HSE06 on r2SCAN geometries run on low-density amorphous InGaZnO4 (4.75 g/cm³), H atom (neighbours In at 1.90 Å (which has 5 O), In at 1.97 Å (3 O); nearest O at 2.65 and 2.88 Å) at an O vacancy holding one H (charge 0; as H on metal; the missing O was bonded to 2 In and 1 Zn; nearest metals In at 1.6 Å, Zn at 2.4 Å, In at 2.4 Å, Ga at 3.0 Å and In at 3.7 Å) (remark: not checked against measurements; a learned potential made the glass; it may ionize in a larger cell; this form is never the stable one in HSE06) finished: ¹H Fermi contact hyperfine coupling = 172 MHz, ¹H HFCC (smallest-magnitude principal component) = 165 MHz, ¹H A-tensor principal value (middle by absolute value) = 167 MHz, strongest principal hyperfine coupling to the hydrogen-1 nucleus = 183 MHz